Formula  Method  Density of states within about 0.4 eV of the Fermi level [states/eV per atom]
face-centered cubic potassium metal  DFT (LDA)  0.795